Simulation summary

Calculations on CH3CH(CH3)OH* → CH3CH(CH2)OH* + H* on Ru(0001) precovered with 4.9 C2H5/nm² (A = 1.02 nm²) with harmonic transition-state theory on optB88-vdW//rev-vdW-DF2 (remark: the same calculation in rev-vdW-DF2 missed its lab check on clean surfaces' barriers; the layer has a lower arrangement that the search missed; the search may have missed a lower arrangement of the layer; any barrier to entering the layer is left out; may be too fast, as any rise to the separated fragments isn't counted) yield a log10 γ (reaction probability per gas-phase collision with the surface, no blocking by the layer, 300 °C) of -6.7.